Mo2ZrTiN4 (space group Pmm2), on the lattice of Cr2ZrTiN4; PBEsol; computed band gap 0.0 eV
trigonal ScGe2SbS5 (space group P3m1); GW (G0W0 from PBE); computed band gap 1.0 eV
SnPS3 (space group P21/c); r2SCAN; computed band gap 2.0 eV
monoclinic Cd3In2GeO8 (space group Cm); HSE06@PBE; computed band gap 1.5 eV
monoclinic Ag3Cu5O4 (space group Cm), +3% (001) biaxial strain, out-of-plane dimension fixed; vdW-DF-cx; computed band gap 0.3 eV
FeB-type titanium monosilicide (space group Pnma), uniaxial strain ε = +2.4% along [001]; PBEsol; computed band gap 0.0 eV; vs experiment: unstrained TiSi (Pnma): band gap = 0 eV (metallic, no gap)
ordered W0.5Mo0.5S2, nanosheet; HSE06@PBE; computed band gap 2.3 eV
monoclinic ordered Zr0.25Ti0.75O2 (space group P2/m); LDA; computed band gap 1.8 eV